crystal; space group; method; result
TmTbNa2Se4; P2/m; r2SCAN+rVV10; "per-atom electron population of the occupied Tb(5d) states 1.8; per-atom electron population of the occupied Tm(5d) states 1.8; per-atom electron population of the occupied Se(4p) states 4.9; Se 4p-band center vs. VBM (occupied states) -1.75 eV"
TlPd2Li4Ge; P-4m2; DFT-r2SCAN; "per-atom electron population of the occupied Ge(4s) states 1.5; centroid of the occupied Ge 4s PDOS (E_F = 0) -8.88 eV; per-atom electron population of the occupied Ge(4p) states 3.3; centroid of the occupied Ge 4p PDOS (E_F = 0) -2.89 eV"